DFT results

crystal & symmetry & functional & result \\
\hline
copper germanide & I4/mmm & DFT-r2SCAN & bare Drude plasma energy 7.27 eV; minimum unscreened ħω_p over polarizations 6.64 eV; lowest plasmon energy 17.28 eV; negative of the ratio of the real to the imaginary part of the permittivity at 633 nm 1.3; solar absorptance of an opaque sample 25 %; luminous transmittance of a 10 nm thick film 35 % \\
Tl$_3$Bi$_2$ScS$_6$ & C2/m & r²SCAN+rVV10 & formation energy -0.87 eV per atom \\